Computed values

r2SCAN meta-GGA gives BiNSm3 [Pm-3m, cubic] (remark: 4f moments left out) a magnetic moment per atom of 0.00 μ_B/atom.
r2SCAN meta-GGA predicts that Cs2MgMn4Sb4 [Amm2, orthorhombic] has a magnetic moment per atom of 0.00 μ_B/atom.
r2SCAN+D4 predicts that beta-Br3Sb has a magnetic moment per atom of 0.00 μ_B/atom.
r2SCAN+U predicts that Li2MnO4Si [Cmc2_1, orthorhombic] has a magnetic moment per atom of 0.00 μ_B/atom.